According to HSE06 ΔSCF on r2SCAN+rVV10 geometries, a surface Hf atom (bonded to 7 O, and to F of the adsorbate; 1.9 Å below the adsorbate-free surface's top heavy atom) beside intact adsorbed WF6 on monoclinic HfO₂(1̄11) hydroxylated to 2.3 bridged and 2.3 terminal OH groups/nm² (coverage = 0.76/nm2) (remark: its lab check passed, but had no case like this; less sure for a transition metal in a compound) has a core-level Hf 4f7/2 binding-energy shift (relative to the substrate's own line) of 0.45 eV.